Simulation summary

Formula; System; Method; Remark; Common logarithm of the infinite-dilution permeability in mol m⁻¹ s⁻¹ Pa⁻¹ at T = 25 °C (median of 5 supercells)
low-density amorphous form of SiO2; one HF molecule; transition-state theory on r²SCAN on r²SCAN+rVV10 geometries; "not checked against measurements; the glass is a bond-switching model; may hold only below about 10^4 Pa; uncertain by an order of magnitude or more; a real film may be far more permeable; in some cells one of the path's saddles is unconfirmed, so the barrier may be too low, or a lower path may be missing"; -12.5